Q: What does r2SCAN give for GaSb (gallium antimonide) (No. 216) (in tension along [221], other stresses relaxed)?
A: The tensile stress (true) at 15% extension is 9.27 GPa, the tensile stress (true) at 17.5% extension is 9.72 GPa, the tensile stress (true) at 20% extension is 9.79 GPa, the tensile stress (true) at 21.2% extension is 9.78 GPa and the tensile stress (true) at 22.5% extension is 9.10 GPa.

Task: estimate the RPBE//rev-vdW-DF2 result for Al/Cu-terminated θ-CuAl₂(101) with adsorbed cyclo[CCCH₂CHCHCHCHCH₂] (remark: the same calculation in rev-vdW-DF2 missed its lab check).
Answer: formation energy with CH₄(g) and H₂(g) as reference states 11.69 eV

Task: estimate the r2SCAN result for H_i near a-SiO₂ on β-Ga₂O₃(010) (5.3 Å into the β-Ga2O3 from interface 2, bonded to 1 O at charge +1, bonded to 1 O at charge -1) (remark: one site in one model; one charge is only metastable; the H stays a proton, with its electrons on the stack's own atoms; the same calculation in HSE06 missed its lab check).
Answer: (+1/-1) charge-state transition level above the valence-band edge of β-Ga₂O₃ 3.27 eV

Task: estimate the r²SCAN on HSE06 geometries result for B_C-B_C in cubic diamond (carbon) (charge -1, spin 1/2, about D3d symmetry).
Answer: total net spin on boron atoms 0.60 electrons and total net spin on carbon atoms 0.40 electrons

Task: estimate the PBEsol result for the band of the O-H stretch of hydrogen-bonded OH bonded to two Al and Ru (the higher in wavenumber of 2 such; one mode per cell) at the reacting site after the step O-H* + Ru(EtCp)2 → O-Ru(EtCp)* + EtCpH on (0001)-oriented α-Al₂O₃ with a hydroxylated surface (15.3 bridging OH sites/nm²) (1.4 nm² cell) (remark: the product may have lower forms).
Answer: ⟨d⟩ of the stretching bonds 0.984 Å

Task: estimate the HSE06 on r²SCAN geometries result for an O atom (bonded to 1 In and 2 Ga; 3.55 Å from the defect) at interstitial H (charge +1; as a hydroxyl; nearest metals Ga at 2.3 Å, Zn at 2.5 Å, Ga at 2.7 Å, In at 2.7 Å and Ga at 3.0 Å) in amorphous mixed oxide of indium, gallium and zinc in the atomic proportions 3:2:1 (remark: such values missed their lab check; a learned potential made the glass).
Answer: ¹⁷O quadrupolar coupling constant C_Q 5.65 MHz

Q: What does r²SCAN ΔSCF give for C_O-Be_Ga in beta-gallium(III) oxide (No. 12) (charge +1, on the O site with 3 Ga at 1.84 to 1.94 Å and the Ga site with 4 O at 1.84 to 1.87 Å, atom: C with 1 O at 1.28 Å, 1 Be at 1.68 Å and 1 Ga at 2.04 Å, part of the defect) (remark: such values missed their lab check; less sure, as charge may have moved towards the hole)?
A: The C 1s XPS chemical shift vs. interstitial C (q = +4) is -6.38 eV and the final-state screening term in ΔEB(C 1s) relative to C_i(q = +4) is -0.47 eV.

Q: What does B2GP-PLYP-D3(BJ)//ωB97X-D3(BJ) give for the gas-phase dissociative ionization e⁻ + La(OEt)3 → La(OEt)2 + OEt⁺ (rearranged) + 2 e⁻ (remark: not checked against measurements)?
A: The thermodynamic threshold energy at 0 K is 10.88 eV.

Q: What does LAK on r²SCAN geometries give for an O atom (bonded to 1 In and 3 Ga; 3.82 Å from the defect) at interstitial H (charge +1; as a hydroxyl; nearest metals Ga at 2.4 Å, In at 2.6 Å, Ga at 3.1 Å, Ga at 3.2 Å and In at 3.2 Å) in amorphous ternary oxide containing indium and gallium in a mole ratio of 1 to 2 (remark: such values missed their lab check; a learned potential made the glass; includes a lasting rearrangement of the glass)?
A: The ¹⁷O quadrupolar coupling constant C_Q is 1.91 MHz.

Task: estimate the transition-state theory on r²SCAN+rVV10 result for one NH3 molecule in amorphous Si4O5N2 (at one cell's bottleneck, in a ring of 7 Si, 3 N and 4 O atoms, centred 1.95 Å from the nearest atom of the undisturbed glass, closest contact H to O 2.32 Å) (remark: not checked against measurements; a learned potential made the glass; may hold only below about 10^-3 Pa; uncertain by an order of magnitude or more; a real film may be far more permeable).
Answer: common logarithm of that cell's permeation coefficient in mol/(m s Pa) for a dilute gas at 25 °C -26.4

Q: What does PBE0-D3(BJ)//ωB97X-D3(BJ) give for Pt(CH₃)(OH)(CO)₂ + H₂O → Pt(OH)₂(CO)₂ + CH₄ (gas-phase protonolysis) (remark: the same calculation in ωB97M-V missed its lab check on activation energies)?
A: The activation enthalpy ΔH‡ at 298 K for the singlet pathway from isolated reactants is 195.3 kJ mol⁻¹.

Task: estimate the PBEsol on r²SCAN geometries result for the point defect K_Si in Ni₂Si (dinickel silicide) (No. 62) (remark: not checked against measurements).
Answer: dissolution energy of K with elemental bulk K and Si as reference states 6.23 eV

Task: estimate the TASK result for Zn interstitial near the amorphous Al₂O₃/amorphous InGa₃Zn₂O₈ interface (0.7 Å into the amorphous InGa3Zn2O8 from interface 2, bonded to 4 O at charge +2) (remark: one site in one model; shallow levels aren't counted; includes a wider rearrangement of the stack).
Answer: stable charge state across the a-InGa₃Zn₂O₈ band gap 2 e

Q: What does r²SCAN on r²SCAN+rVV10 geometries give for the reaction Si-CH3 + H2S → Si-SH + CH4 of one molecule with one Si-CH3 bond in carbon-doped oxide (SiCOH) with one CH3 for every three Si (amorphous Si₃₀C₁₀O₅₅H₃₀ model) (at one 1.84 Å bond picked as typical, with the attacked Si bonded to 3 O and 1 C, and the leaving C to 3 H and 1 Si at angles of 107°, 113° and 114° to the bond) (remark: not checked against measurements; the glass is a bond-switching model)?
A: The insertion energy of the intact molecule from the gas phase to a site beside the bond in the empty glass is -0.19 eV.

Task: estimate the result of a mean-field microkinetic model on rev-vdW-DF2 (worse than guessing on published processes) for TiBr₄-then-Si₃H₈ thermal ALD of TiSi₂ on Si/Ti-terminated C54 TiSi₂(131) (a < b < c) (doses: 10 Pa for 2 s then 100 Pa for 10 s, with 5 s purges) (remark: this model missed its lab check; some by-products' volatility is assumed; by-products leave only because the model's crowding weakens their binding; self-limited growth).
Answer: net per-cycle Si growth at 400 °C 0.36 atoms/nm² and net per-cycle Ti growth at 400 °C 0.18 atoms/nm²

Task: estimate the RPBE on rescaled r²SCAN geometries (VASP) result for copper replacing silver at the intrinsic stacking fault on the (111) plane in Ag (elemental silver) (No. 225) (relative to its site in the bulk) (remark: not checked against measurements).
Answer: E_seg (hexagonal stacking, 1.2 Å from the fault midplane) 0.005 eV, E_site at d = 3.6 Å from the fault center (cubic layer) 0.003 eV and E_site at d = 5.9 Å from the fault center (cubic layer) 0.000 eV

Task: estimate the PBEsol on HSE06 geometries result for In_Ga-Fe_Ga in GaN (gallium(III) nitride) (charge +1, spin 2, about Cs symmetry, nucleus: In with 4 N at 2.09 to 2.16 Å, part of the defect, 3.2 Å from the atom with the most spin).
Answer: ¹¹⁵In nuclear quadrupole coupling constant 142 MHz and site spin magnetisation (Voronoi-cell integration) 0.007 electrons

Task: estimate the LC-ωPBE-D3(BJ)/SMD//B3LYP-D4 result for H₃PO₄-mediated hydrolytic B-O cleavage of BF₂-OSi(OH)₃ (a cluster representing borosilicate glass) in water (3 further explicit waters, etchant at 1 mol/L, associative path) (remark: this method missed its lab check; the change with temperature is unreliable; a deeper minimum may come first, from which it would be higher).
Answer: log10(k_Eyring/s⁻¹) per bond at 80 °C with 1 mol/L etchant 5.5 and log10(k_Eyring/s⁻¹) per bond at 160 °C with 1 mol/L etchant 7.0

Q: What does RPBE//rev-vdW-DF2 give for the decomposition step of surface-bound cyclic C(CH₂CO)CHCHCHCH to cyclic C(CH₂C)CHCHCHCH plus adsorbed O on Ir(100)?
A: The ETS − EIS, with the adsorbed reactant as initial state is 0.98 eV.

Q: What does r²SCAN+rVV10 give for the reaction Zn-O-H* + ZrCl4 → Zn-O-ZrCl3* + HCl (next cycle's ligand exchange; following O-H* + ZnMe2 → O-ZnMe* + CH4 and then O-ZnMe* + H2O → O-Zn(OH)* + CH4; the grafted Zn is bonded to one O and one OH of the surface) on hydroxylated α-cristobalite SiO₂(101) (single silanols, 4.9 OH/nm²) (1.63 nm² cell) (remark: not checked against measurements)?
A: The initial-state adsorption energy ΔE_ads (negative if energetically favourable) is -1.89 eV, the reaction energy with reactants and products at infinite separation is -0.42 eV, the energy of reaction ΔEr at the most favourable site studied (reactants and products both separated) is -0.51 eV, the net energy change for adsorption plus surface reaction, starting from separated reactants and excluding product desorption is -0.91 eV and the energy change on desorption of the product molecule (adsorbed → gas) is 0.49 eV.

Q: What does optB88-vdW//rev-vdW-DF2 give for the reaction SiClF2* → SiClF* + F* on Si/Ti-terminated Ti5Si3(0001) (remark: not checked against measurements; the program warned about an electronic state)?
A: The reaction energy at infinite separation of the adsorbed species is -1.05 eV.

Q: What does DD-RSH-CAM give for interstitial Ti in wurtzite BeO (P63mc) (remark: a lower state may be missing; less sure for a partly filled d or f shell; the host's gap may be too wide; the guest may have taken a host atom's site; this method missed its lab check)?
A: The charge-state transition level (+4/+3) referenced to the VBM is 3.27 eV, the charge-state transition level (+4/+3) under the CBM is 8.39 eV, the charge-state transition level (+3/+2) referenced to the VBM is 5.08 eV, the charge-state transition level (+3/+2) under the CBM is 6.58 eV, the charge-state transition level (0/-3) referenced to the VBM is 9.50 eV and the charge-state transition level (0/-3) under the CBM is 2.16 eV.

Task: estimate the r2SCAN result for Ti diffusion within the Σ5 symmetric tilt grain boundary with (310) boundary plane and [001] tilt axis in fcc Rh (remark: this method missed its lab check; may depend on the cell's width).
Answer: diffusion activation energy along [001], including any defect formation 1.54 eV, diffusion activation energy along [1-30], including any defect formation 1.61 eV, minimum activation energy over directions, referenced to bulk diffusion -2.19 eV and activation enthalpy of s·δ·Dgb relative to volume diffusion, lowest-energy direction -2.36 eV

Task: estimate the r²SCAN+rVV10 result for the reaction Ge-Se + CH3OH → Ge-OCH3 + H-Se of one molecule with one Ge-Se bond in amorphous GeSe (at one 2.36 Å bond picked for a low transition state, with the attacked Ge bonded to 4 Se, and the leaving Se to 2 Ge at an angle of 97° to the bond) (remark: barely checked against measurements; a learned potential made the glass; probably about 0.2 eV too low, to judge by coupled cluster on molecules; a higher saddle may lie on the way).
Answer: transition-state energy relative to the gas-phase molecule and pristine glass 0.50 eV and barrier to reaction from the molecule's energetically most favourable state beside the bond 1.27 eV